First-principles data

| compound | space group | theory | result |
|---|---|---|---|
| W3Te2Se4 | P-6m2 | r²SCAN+rVV10 | mass density 9.05 g/cm3 |
| tetragonal Ru$_2$CuZn | P4mm | r2SCAN | volume 13.0 Å³/atom |